Task: estimate the DD-RSH-CAM result for LaAlF6 (Fm-3m).
Answer: theoretical minimum direct energy gap 14.08 eV